Simulation summary

crystal & case & functional & remark & reaction energy of the ligand's uptake [eV] \\
\hline
α-AlF$_{3}$(11-20) slab & reaction AlCl2* + F* + HCl(g) → AlCl3* + HF(g) at a top Al atom (originally bonded to 5 F), A = 1.39 nm² per surface cell & r2SCAN+rVV10 & not checked against measurements; a state may be metastable & 1.03 \\
amorphous HfO$_{2}$ surface with an F coverage of 6.7 nm⁻² & reaction Hf* + TMEDA(g) → Hf(TMEDA)* (TMEDA = tetramethylethylenediamine) at a top Hf atom (originally bonded to 5 F and 1 O), A = 1.19 nm² per surface cell & ωB97M-V//r2SCAN+rVV10 & not checked against measurements; a state may be metastable; one patch of a glass that a learned potential made; the surface is metastable, as it has a lower form & -2.17 \\
(0001) surface of fluorinated α-Al$_{2}$O$_{3}$, 10.2 F atoms/nm² & reaction Al* + F* + H(Me2amd)(g) → Al(Me2amd)* + HF(g) (Me2amd = N,N'-dimethylacetamidinate) at a top Al atom (originally bonded to 3 F and 3 O), after surface restructuring, in a cell of 1.37 nm² & r2SCAN+rVV10 & not checked against measurements; the starting site has a lower form; the surface has many rebuilt forms, and lower ones may exist & -1.15 \\
ScF$_{3}$(100), fivefold site & reaction Sc(acac)2* + F* + Hacac(g) → Sc(acac)3* + HF(g) at a top Sc atom (originally bonded to 5 F), A = 1.62 nm² per surface cell & rev-vdW-DF2//r2SCAN+rVV10 & not checked against measurements; a state may be metastable; crowded by its periodic images; includes a rearrangement of the surface & 1.79 \\
bare TiO$_{2}$ anatase (101) & reaction Ti* + Hacac(g) → Ti(acac)* + H* (on O) at a top Ti atom (originally bonded to 5 O), A = 1.55 nm² per surface cell & RPBE//r2SCAN+rVV10 & not checked against measurements & -0.05 \\
beta-ZrF$_{4}$ (-111) & reaction Zr* + F* + HNMe2(g) → Zr(NMe2)* + HF(g) at a top Zr atom (originally bonded to 6 F), A = 1.80 nm² per surface cell & ωB97M-V//r2SCAN+rVV10 & not checked against measurements & 0.81 \\
F-covered monoclinic HfO$_{2}$(-111), 18.3 F atoms/nm² & reaction Hf(NH3)* + NH3(g) → Hf(NH3)2* at a top Hf atom (originally bonded to already come out onto the surface, 6.3 Å from its site, and has 6 F), after surface restructuring, in a cell of 1.31 nm² & ωB97M-V//r2SCAN+rVV10 & not checked against measurements; the surface has many rebuilt forms, and lower ones may exist; the surface is metastable, as it has a lower form & -1.53 \\
β-ZrF4(100) & reaction ZrH* + F* + H2(g) → ZrH2* + HF(g) at a top Zr atom (originally bonded to 6 F), 1.54 nm² cell & rev-vdW-DF2//r2SCAN+rVV10 & not checked against measurements & 2.10 \\